Y2LaNO2 (#164) | PBEsol | formation enthalpy: -2.7 eV per atom
PbLu2O4 (Cmcm) | PBEsol | formation enthalpy: -2.8 eV per atom
Ta3NaRb2O9 (#164) | HISS+SOC | computed direct band gap: 4.524 eV
CoMnBaP2 (#119) | r2SCAN | formation enthalpy: -0.8 eV per atom